{"formula": "Mg2Y2Cu", "sg": "Ibam", "xc": "r2SCAN-L", "near-Fermi-level density of states (DOS, window half-width ≈ 0.2 eV) [states/eV per atom]": 0.784}
{"formula": "LaAl2Ge2", "case": "(11-20) slab, thickness ≈ 8 Å, Sr substituted for the outermost La", "xc": "PBEsol", "near-Fermi-level density of states (DOS, window half-width ≈ 0.2 eV) [states/eV per atom]": 0.494}
{"formula": "monoclinic Sb3Se4", "sg": "C2/m", "xc": "r2SCAN+D3(BJ)", "remark": "doubtful: the cells may differ in a second way, such as a distortion that only some of them made, so their differences needn't come from the stated change", "near-Fermi-level density of states (DOS, window half-width ≈ 0.2 eV) [states/eV per atom]": 0.277}
{"formula": "Ti3Ru4Zn", "sg": "R-3m", "case": "(11-20) surface, 4.3 Å film", "xc": "HSE06", "near-Fermi-level density of states (DOS, window half-width ≈ 0.2 eV) [states/eV per atom]": 0.608}
{"formula": "orthorhombic Zr2ZnAl", "sg": "Amm2", "case": "(010) slab, film thickness 10.1 Å", "xc": "PBEsol", "near-Fermi-level density of states (DOS, window half-width ≈ 0.2 eV) [states/eV per atom]": 1.138}
{"formula": "YAgSi", "sg": "Pnma", "case": "(100) surface, 14.1 Å film", "xc": "HSE06", "near-Fermi-level density of states (DOS, window half-width ≈ 0.2 eV) [states/eV per atom]": 0.216}
{"formula": "rhombohedral Ag3Cu", "sg": "R-3m", "xc": "MS-B86bl", "near-Fermi-level density of states (DOS, window half-width ≈ 0.2 eV) [states/eV per atom]": 0.273}
{"formula": "PuSb", "sg": "Fm-3m", "case": "(110) surface, 10.9 Å film", "xc": "PBEsol", "near-Fermi-level density of states (DOS, window half-width ≈ 0.2 eV) [states/eV per atom]": 4.858, "DOS spin polarization near EF [%]": 95.02, "maximum local spin moment [Bohr magnetons]": 5.275}
{"formula": "BaSrCu2Si2", "case": "(11-20) film, about 8 Å thick, with La for the outermost Ba", "xc": "AM05", "near-Fermi-level density of states (DOS, window half-width ≈ 0.2 eV) [states/eV per atom]": 0.757}
{"formula": "monoclinic La3Co2Ga3", "sg": "C2/m", "case": "(010) slab, film thickness 4.4 Å", "xc": "HSE06", "near-Fermi-level density of states (DOS, window half-width ≈ 0.2 eV) [states/eV per atom]": 0.535}
{"formula": "cubic Sc2RuCo", "sg": "Fm-3m", "case": "(110) slab, film thickness 6.6 Å", "xc": "r2SCAN", "near-Fermi-level density of states (DOS, window half-width ≈ 0.2 eV) [states/eV per atom]": 1.136}
{"formula": "Nb5Al3", "case": "(101) slab, thickness ≈ 11 Å, Zr substituted for the outermost Nb", "xc": "r2SCAN", "near-Fermi-level density of states (DOS, window half-width ≈ 0.2 eV) [states/eV per atom]": 0.813}
{"formula": "InSnBi", "sg": "P3m1", "case": "(11-20) surface, 5.1 Å film", "xc": "HSE06", "near-Fermi-level density of states (DOS, window half-width ≈ 0.2 eV) [states/eV per atom]": 0.170}
{"formula": "Ti2InN MAX phase", "case": "(10-10) slab, film thickness 10.6 Å", "xc": "HISS", "near-Fermi-level density of states (DOS, window half-width ≈ 0.2 eV) [states/eV per atom]": 0.537}
{"formula": "monoclinic La3Co2Ge4", "sg": "C2/m", "case": "(010) slab, film thickness 8.3 Å", "xc": "r2SCAN", "near-Fermi-level density of states (DOS, window half-width ≈ 0.2 eV) [states/eV per atom]": 0.807}
{"formula": "anticotunnite Mg2Si", "case": "(010) slab, film thickness 6.3 Å", "xc": "LDA", "near-Fermi-level density of states (DOS, window half-width ≈ 0.2 eV) [states/eV per atom]": 0.410}
{"formula": "orthorhombic Sc2Ni2Si", "sg": "Immm", "case": "(100) slab, film thickness 3.9 Å", "xc": "HSE06", "remark": "doubtful: the k-mesh, or the interpolation on it, may be too coarse", "near-Fermi-level density of states (DOS, window half-width ≈ 0.2 eV) [states/eV per atom]": 0.485}
{"formula": "YScSb", "sg": "P4/nmm", "case": "(100) surface, 6.4 Å film", "xc": "MS-PBEl", "near-Fermi-level density of states (DOS, window half-width ≈ 0.2 eV) [states/eV per atom]": 1.259}
{"formula": "hexagonal ZrNi2Sn", "sg": "P63/mmc", "xc": "LDA", "near-Fermi-level density of states (DOS, window half-width ≈ 0.2 eV) [states/eV per atom]": 0.702}
{"formula": "hexagonal Mg2CoSn", "sg": "P63/mmc", "xc": "HSE06", "near-Fermi-level density of states (DOS, window half-width ≈ 0.2 eV) [states/eV per atom]": 0.384}
{"formula": "Cu7In6", "sg": "R-3m", "case": "(10-11) surface, 13.3 Å film", "xc": "r2SCAN+D3(BJ)-ATM", "near-Fermi-level density of states (DOS, window half-width ≈ 0.2 eV) [states/eV per atom]": 0.286}
{"formula": "trigonal TaWMo2C4", "sg": "P3m1", "case": "(11-20) slab, film thickness 4.4 Å", "xc": "PBEsol", "near-Fermi-level density of states (DOS, window half-width ≈ 0.2 eV) [states/eV per atom]": 0.662}
{"formula": "orthorhombic MnB4", "sg": "Pnnm", "case": "(010) slab, film thickness 13.3 Å", "xc": "HSE06", "near-Fermi-level density of states (DOS, window half-width ≈ 0.2 eV) [states/eV per atom]": 0.078, "DOS spin polarization near EF [%]": 1.37, "maximum local spin moment [Bohr magnetons]": 2.170}
{"formula": "monoclinic SrCu2In5", "sg": "C2/m", "xc": "BEEF-vdW", "near-Fermi-level density of states (DOS, window half-width ≈ 0.2 eV) [states/eV per atom]": 0.315}